Simulation summary

Calculations on Hf–O bond cleavage in Hf(OH)3-OHf(OH)3 (a cluster model of HfO2) by HF2⁻ in aqueous solution (1 M etchant, 3 more waters treated explicitly, bond from the metal to the incoming group forms first) with ωB97M-V/SMD//B3LYP-D4 (remark: this method missed its lab check; includes the metal's uptake of water; the metal may hold too few waters; forms with a further bridge, which can be much lower, were left out) yield an electronic energy ΔE of the prereaction complex referenced to the free reactants of -146.7 kJ mol⁻¹, an electronic energy of TS1 (Hf–F bond formation) relative to the isolated reactants of -142.9 kJ mol⁻¹, a relative electronic energy of IM1 with the bond uncleaved and a new non-water group on the metal center (separated reactants as zero) of -209.2 kJ mol⁻¹, an electronic energy of the second saddle point (2 H transferred) relative to the separated-reactant asymptote of -146.2 kJ mol⁻¹, an electronic energy of the second intermediate (bond intact, new non-water ligand on the metal) relative to separated reactants of -210.1 kJ mol⁻¹ and a third-transition-state electronic energy ΔE measured from the isolated reactants (Hf–F bond making) of -182.5 kJ mol⁻¹.
Calculations on a two-atom system of uncharged V and Cu in free space (lowest-lying electronic state obtained) with scalar-relativistic r2SCAN yield an energy of the next electron configuration found above the lowest at 1.6 Å separation of 0.06 eV, an energy of the next electron configuration found above the lowest at 1.8 Å separation of 0.12 eV and an energy of the next electron configuration found above the lowest at 2 Å separation of 0.13 eV.